First-principles data

With HSE06, we obtain for AuH₃Sr (R3m) a theoretical band gap E_g of 1.5 eV.